Calculated properties

Formula; System; Functional; Remark; net growth per cycle of nitrogen at a deposition temperature of 100 °C [atoms/nm²]; net growth per cycle of titanium at a deposition temperature of 100 °C [atoms/nm²]; net growth per cycle of nitrogen at a deposition temperature of 200 °C [atoms/nm²]; net growth per cycle of titanium at a deposition temperature of 200 °C [atoms/nm²]; net growth per cycle of nitrogen at a deposition temperature of 300 °C [atoms/nm²]; net growth per cycle of titanium at a deposition temperature of 300 °C [atoms/nm²]
thermal atomic layer deposition of TiN from TiCl4 followed by (CH3)2NNH2 on the mixed N/Ti-terminated TiN(100) surface; doses: 10 Pa for 2 s then 100 Pa for 10 s, with 5 s purges; a mean-field microkinetic model on RPBE//rev-vdW-DF2 (worse than guessing on published processes); "this model missed its lab check; the model lacks some of a nitride's states, so a lack of growth may be false; no growth of TiN; that may be false, as this functional puts deposition too far uphill"; 0.00; 0.00; 0.00; 0.00; 0.00; 0.00